Calcium hopping between interstitial positions in zinc-blende Si0.5Ge0.5 (an ordered alloy, path: the lowest for long-range travel, charge +2) was studied in DFT (PBEsol) (remark: not checked against measurements), where its activation energy for migration equals 1.47 eV, its migration volume (positive if pressure raises the barrier) equals 4.6 Å3, its strain derivative of the migration barrier for biaxial strain in the (001) plane (tensile positive) equals -29 meV/%, its (∂Em/∂ε)_min over orientations, uniaxial stress along [110], tension positive equals -65 meV/% and its (∂Em/∂ε)_max over orientations, uniaxial stress along [110], tension positive equals 38 meV/%.
Within scalar-relativistic r²SCAN, an isolated pair of neutral N and Au atoms (lowest electronic state found, classical scattering by the repulsive part of the potential, by centre-of-mass energy) (remark: not checked against measurements) is found to have a momentum-transport cross section for collisions at 100 eV of 2.83 Å², a momentum-transport cross section for collisions at 300 eV of 1.74 Å², a momentum-transport cross section for collisions at 1000 eV of 0.909 Å² and a momentum-transport cross section for collisions at 3000 eV of 0.434 Å².
A Zn atom (in C2H5Zn; bonded to C, and to 3 O of the surface) of the adsorbed product of the step O-H* + ZnEt2 → O-ZnEt* + C2H6 on hydroxyl-terminated α-Al2O3(0001) at a bridging OH coverage of 15.3 nm⁻² (θ = 0.73 nm⁻²) was studied in PBEsol ΔSCF on r²SCAN+rVV10 geometries (remark: its lab check passed, but had no case like this; its calibration, in a metal, may not carry over; the product may have lower forms), where its BE(Zn 2p3/2) relative to E_vac of the surface prior to adsorption (single-line experimental calibration) equals 1025.55 eV.
An O atom (neighbours Ga at 1.83 Å (which has 4 O), Ga at 1.89 Å (4 O), Zn at 2.01 Å (4 O)) in amorphous phase of In-Ga-Zn-O with 1:3:2 cation stoichiometry (quenched, defect-free, sample ID 4, 1 eV broadening applied, energy calibrant: measured ZnO peak) was studied in r²SCAN with a full core hole (remark: not checked against measurements; a learned potential made the glass), where its O K-edge absorption cross section at the 1st of 2 peaks equals 1.03 Mb and its peak absorption cross section at the oxygen K edge (2nd peak out of 2) equals 1.10 Mb.
The phosphorus-vacancy pair (P_{Si}–V_{O}) in alpha-quartz silicon dioxide (spin magnetic moments of 0 and 1 μB in charge states +3 and +2, respectively, metastable in charge state +3) was studied in HISS (remark: the pair isn't bound at some charges; an unsure charge correction), where its offset ΔQ of the potential energy curve minima for charge states +3 and +2 equals 4.31 amu^½ Å and its maximum ionic displacement between the +3 and +2 charge states equals 0.57 Å.
Within ωB97X-D3(BJ), gaseous CoH(CO)2 is found to have a total dipole moment of 2.51 D.
Within ωB97M-V//ωB97X-D3(BJ), the gas-phase dissociation VCp2⁺ → VCp + Cp⁺ (remark: not checked against measurements) is found to have an energy of dissociation at 0 K of 6.74 eV.
A substitutional nickel atom in silicon-I (total magnetization (μB): 0 for q = 0, 1 for q = -1) was studied in HISS (remark: the spin is unsure; the carrier changes its orbital on the way; other motions may carry the capture; such barriers missed their lab check, and real ones can be far lower), where its nonradiative electron capture barrier in the Marcus approximation, charge state 0 before capture equals 0.28 eV.
An In atom (with a share of the trapped electrons; neighbours O at 2.10, 2.16, 2.21 and 2.26 Å; nearest metal Ga at 2.53 Å; 4.94 Å from the defect) at interstitial H (charge -1; as a hydroxyl; nearest metals Ga at 2.6 Å, In at 2.6 Å, In at 2.6 Å, In at 2.7 Å and In at 3.2 Å) in indium gallium oxide (amorphous, 1 In per 1 Ga) was studied in HSE06 ΔSCF on r²SCAN geometries (remark: not checked against measurements; a learned potential made the glass; it may ionize in a larger cell; metals trap two of the electrons, and in HSE06 such forms are almost never as stable as charge +1; without the cell's charged background, about 0.2 eV higher per unit of positive charge), where its In 3d binding energy relative to the average for indium in the defect-free film equals -0.72 eV.
Within RPBE + transition-state theory with r²SCAN vibrations, ZrAl (Cmcm, no. 63) (0.2 at% Zr above stoichiometry) (remark: the same calculation in r2SCAN missed its lab check on diffusion in compounds; a lower path may exist) is found to have a local Arrhenius slope −kB ∂ln D/∂(1/T) at 300 °C for net-transport, non-tracer D of Zr along c of 1.88 eV, a base-10 logarithm of the net-transport diffusion coefficient of zirconium along [001], as distinct from its tracer value, in cm²/s at 100 °C of -31.2, a base-10 logarithm of the net-transport diffusion coefficient of zirconium along [001], as distinct from its tracer value, in cm²/s at 300 °C of -22.3 and a base-10 logarithm of the net-transport diffusion coefficient of zirconium along [001], as distinct from its tracer value, in cm²/s at 400 °C of -19.9.
a silicon adatom on tantalum (110) was studied in r²SCAN+rVV10, where its shortest distance to an Ta atom at the transition state of the lowest-barrier hop equals 2.46 Å, its transition-state height above the clean surface's topmost atom, for the lowest-barrier hop equals 1.79 Å, its Bader charge at the saddle point for the most favorable hop equals -0.70 e and its magnitude of the Hirshfeld atomic spin population N↑ − N↓ of the adatom at the easiest hop's saddle point equals 0.00 Bohr magnetons.
the SiH(CH3)3/Ni(111) adsorption system was studied in rev-vdW-DF2, where its intramolecular C–Si bond length of the adsorbed species equals 1.88 Å and its intramolecular Si–H bond length of the adsorbed species equals 1.50 Å.
Within HISS, a regular Si-O bond near the interface of amorphous SiO2 on amorphous InGaZnO4 (model 2) (2.1 Å into the amorphous SiO2 from interface 1, total charge 0, reaction: Si-O + H2 → Si-H + H-O) (remark: one path at one site in one model; may include a change elsewhere in the stack; the reactants have a lower arrangement; not checked against measurements) is found to have a ΔEIS vs. neutral site + H2(g) of 0.18 eV.
Zn_i in Si-rich a-SiN:H with 13 at.% H (q = +1, ensemble mean over amorphous models, lowest-energy site in each) was studied in r2SCAN meta-GGA (remark: this method missed its lab check; the glass is a bond-switching model), where its nearest-neighbor distance of Zn equals 2.13 Å.
Within r²SCAN+rVV10, the reaction Si-N + H2S → Si-SH + H-N of one molecule with one Si-N bond in Si3N4 in non-crystalline form (one bond chosen for a low-lying TS, d(Si–N) = 1.82 Å, ∠Si–N–Si = 90° and 134° from this bond, 4 N on the attacked Si, 3 Si on the leaving N) (remark: this method missed its lab check on reaction energies; a learned potential made the glass; other bonds change too) is found to have a Gibbs free energy of reaction at 25 °C with each gas at 1 bar of 2.00 eV, a Gibbs free energy of reaction at 400 °C with each gas at 1 bar of 2.67 eV and a Gibbs free energy of reaction at 900 °C with each gas at 1 bar of 3.52 eV.
Within r²SCAN with HSE06 band edges, a chromium atom occupying an indium lattice site in wurtzite indium(III) nitride (using elemental reference phases for the atomic chemical potentials) (remark: an unsure finite-size correction; not checked against measurements) is found to have a defect formation energy with EF halfway between the VBM and CBM of -1.84 eV and a thermodynamically stable charge state at EF = E_VBM + Eg/2 of 3 e.
Within r²SCAN-D4//ωB97X-D3(BJ), the gas-phase dissociative ionization e⁻ + Ir(iPr-amd)(CO)2 → Ir(iPr-amd)(CO) + CO⁺ + 2 e⁻ (iPr-amd: N,N'-diisopropylacetamidinato) (remark: not checked against measurements) is found to have a 0 K thermochemical limit for the reaction of 16.97 eV.
Within DD-PBE0, a substitutional chlorine impurity (Cl_O) in amorphous In2O3 (O site with original O–In bond lengths of 2.05, 2.11, 2.20 and 2.23 Å, EF at the CBM, referenced to ½Cl2 and ½O2) (remark: a learned potential made the glass; not checked against measurements; one site in one model; the ion has left its site, so it's more like an interstitial near a neutral vacancy) is found to have a formation energy in charge state -1 of 3.72 eV.
a free-standing (011) film of 8 cation layers cut from polar orthorhombic (Pca21) ZrO2 (polar axis c, with 1 × (O²⁻ added on the positive face and O²⁻ taken off on the negative face) per 38 Å² cell) was studied in r²SCAN on r²SCAN+rVV10 geometries (remark: not checked against measurements; includes the effect of the field from its faces' net charge; it may have no barrier to the lower form; only metastable), where its slab energy in excess of the bulk crystal divided by the total area of both surfaces equals 1.699 J/m2 and its total energy relative to the bulk m-phase (P21/c) equals 551.6 meV per cation.
W on Zr's site in a stack of orthorhombic Hf0.5Zr0.5O2 between W(001) electrodes with 6.0 more O per nm² (2.6 Å from the electrode's outer plane at interface 1, at a site bonded to 7 O, 7.5×10¹³ per cm²) was studied in DFT (PBEsol) (remark: one site in one model), where its defect-induced gain in Bader electrons of the electrode equals 0.23 and its Q_Bader(W) equals 2.33 e.
A copper atom occupying a carbon lattice site in beta-silicon carbide (defect charge +3, off-center Cu resembling an interstitial next to a vacancy, scattering by free carriers excluded, 1e20 defects per cm³) was studied in HSE06 (partly with r²SCAN force constants) + T-matrix and Boltzmann transport (remark: the same calculation in r2SCAN missed its lab check on dopants that give free carriers; from a small supercell, whose images affect the defect strongly), where its average defect scattering rate of 2 THz phonons from mass contrast alone equals 0.25 ns⁻¹, its average defect scattering rate of 3 THz phonons from mass contrast alone equals 1.6 ns⁻¹, its average defect scattering rate of 4 THz phonons from mass contrast alone equals 7.1 ns⁻¹, its average defect scattering rate of 6 THz phonons from mass contrast alone equals 110 ns⁻¹, its average defect scattering rate of 8 THz phonons from mass contrast alone equals 120 ns⁻¹ and its average defect scattering rate of 12 THz phonons from mass contrast alone equals 51 ns⁻¹.
Within ωB97M-V//r²SCAN+rVV10, the reaction O-[C4H12NSi]* + HfCpCl3 → O-Hf(C5H5)Cl2* + [C4H12NSi]Cl (HfCpCl3 = trichloro(cyclopentadienyl)hafnium) at a full inhibitor layer of bis(dimethylamino)dimethylsilane (bound by SiMe2(NMe2)2 + H* → SiC4H12N* + C2H7N; 1.7 per nm²) on amorphous HfO2 with 6.7×10¹⁴ OH/cm² (1.19 nm² of surface per supercell) (remark: not checked against measurements; one patch of a glass that a learned potential made) is found to have a ΔE_rxn (separated reactants → adsorbed products) of 0.15 eV and an overall reaction energy, separated reactants to separated products of 0.27 eV.
A vacancy on the C sublattice of cubic diamond (carbon) (charge state +2, free-carrier scattering neglected, defect concentration 1 × 10²⁰ cm⁻³) was studied in PBEsol (partly with r²SCAN force constants) + T-matrix and Boltzmann transport (remark: the same calculation in r2SCAN missed its lab check on dopants that give free carriers; from a small supercell, whose images affect the defect strongly; a lower structure may have been missed; this charge state may not be the stable one), where its κph at T = 200 K equals 1280 W m-1 K-1, its κph at T = 400 K equals 488 W m-1 K-1 and its κph at T = 600 K equals 387 W m-1 K-1.
one oxygen atom on defect-free free-standing single-layer hexagonal BN was studied in r²SCAN+rVV10 (remark: barely checked against measurements), where its energy released on binding the free atom at its most stable site equals 1.55 eV and its energy relative to ½ O2 (at its deepest site) equals 1.26 eV.
Within HSE06-D3(BJ)//r²SCAN+rVV10, the reaction SiH2Cl* → SiH2* + Cl* (decomposition of an adsorbed fragment; the group's Cl moves to a surface Ge atom that is three or more bonds from its site, and its Si atom bonds to a surface Ge atom that is two bonds from its site) at the two atoms of one dimer (Ge-SiH2Cl and Ge-Cl) on otherwise adsorbate-free Ge(001)-(2×1) (slab model with a 2.56 nm² lateral cell) (remark: not checked against measurements; a state with two lone dangling bonds may have a lower, spin-polarized form; other bonds change too) is found to have a ΔE_rxn of 0.61 eV.
the reaction MoI4(g) + 1/2 Si2H6(g) → Mo(s) + SiI4(g) + 3/2 H2(g) was studied in r²SCAN+rVV10//rev-vdW-DF2 (remark: this method missed its lab check, putting depositions too far uphill), where its electronic energy change of the reaction, ΔE equals -1.47 eV, its Gibbs free energy change at 200 °C for gaseous reactants and products each at 1 bar equals -1.82 eV, its Gibbs free energy change at 300 °C for gaseous reactants and products each at 1 bar equals -1.89 eV and its Gibbs free energy change at 400 °C for gaseous reactants and products each at 1 bar equals -1.95 eV.
Within HSE06 on r²SCAN geometries, a Zn atom (neighbours O at 1.90, 1.94, 2.03 and 2.09 Å; nearest metal In at 2.92 Å; 4.38 Å from the defect) at an O vacancy holding one H (charge 0; as H on metal; the missing O was bonded to 2 In, 1 Ga and 1 Zn; nearest metals Zn at 1.6 Å, In at 2.1 Å, In at 2.7 Å, Ga at 3.2 Å and Zn at 3.5 Å) in reduced-density amorphous InGaZnO4 (ρ = 5.53 g cm⁻³) (remark: not checked against measurements; a learned potential made the glass; the isotropic part lacks core polarization; this form is never the stable one in HSE06) is found to have an isotropic part of the ⁶⁷Zn hyperfine interaction of 4.9 MHz, a ⁶⁷Zn HFC tensor principal value of least magnitude of 4.5 MHz, a ⁶⁷Zn hyperfine principal value (intermediate in magnitude) of 4.5 MHz and a ⁶⁷Zn hyperfine principal value (largest in magnitude) of 5.6 MHz.
Within ωB97M-V/SMD//B3LYP-D4, the Si–N bond-breaking reaction between H3PO4 and Si(NHSiH3)(NH2)2-NH2 (silicon nitride in the cluster approximation) under aqueous conditions (1 M etchant, 3 more waters treated explicitly, associative channel) (remark: this method missed its lab check) is found to have a reactant complex (RC) electronic energy relative to infinitely separated reactants of -84.9 kJ/mol, an electronic energy ΔE of the first TS (formation of the silicon-oxygen bond) with the isolated reactants as zero of -67.9 kJ/mol, an electronic energy of adduct IM1 with respect to the separated reactants of -93.9 kJ/mol, a relative electronic energy of TS2 (2 H transfers, separated reactants as zero) of -84.8 kJ/mol, an INT2 (adduct) electronic energy relative to infinitely separated reactants of -152.9 kJ/mol and an electronic energy of the hydrogen-transfer transition state (TS3) referenced to the infinitely separated reactants of -126.0 kJ/mol.
Within HSE06-D3(BJ)//r²SCAN+rVV10, the reaction Zr(hfac)4* → Zr vacancy + Zr(hfac)4(g) at a top Zr atom (originally bonded to 6 F) on β-ZrF4 (-111) facet (periodic surface cell, 1.80 nm² in area) (remark: not checked against measurements; crowded by its periodic images) is found to have an etch product desorption energy of 1.10 eV.
Within r2SCAN meta-GGA, an In atom (bonded to 6 O at 2.05 to 2.51 Å) in amorphous phase of In-Ga-Zn-O with 4:2:3 cation stoichiometry (sample 2, generated by quenching, no defect introduced) (remark: such values missed their lab check, which had only other elements; a learned potential made the glass) is found to have an indium-115 quadrupolar coupling C_Q of 324 MHz and an asymmetry parameter of the nuclear quadrupole interaction of 0.62.
Within HSE06 on r²SCAN+rVV10 geometries, a vacuum-separated Hf0.5Zr0.5O2 (001) slab containing 3 cation planes and constructed from the non-centrosymmetric orthorhombic structure (space group Pca2_1) (c-axis polarization, plane-by-plane Hf/Zr alternation, 1 extra F⁻ on the + surface and as many F in place of O on the − surface per 26 Å² cell) (remark: not checked against measurements; the k-mesh can miss a band edge) is found to have an ionization potential E_vac − E_VBM at the positively polarized surface of 6.77 eV, an IP (P⁻ surface) of 8.15 eV, an electron affinity χ of the positively poled surface of 2.10 eV, an EA of the negatively polarized surface of 3.48 eV and a calculated band gap (counting any surface states) of 4.67 eV.
Within RPBE on rescaled r²SCAN geometries, a free-standing 0.69 nm thick (111) film of Al (Fm-3m) (3 atomic layers, with 7.3 Cl atoms/nm² adsorbed in an ordered layer on the top face, 300 K, current along [1-21]) (remark: not checked against measurements; partly reconstructed from the ideal cut; the adsorbed atoms are so close that they probably repel and overlap) is found to have a G_ball/W of 13.3 G₀/nm, a G_ballistic/A of 1.46 ×10¹⁵ S/m², a (G_bal/A)/(G_bal/A)_bulk of 0.985, a relative conductivity σ/σ_bulk (constant-τ approximation, same τ for both) of 0.838 and a G_bal/G_bal,clean along the same crystal direction of 1.22.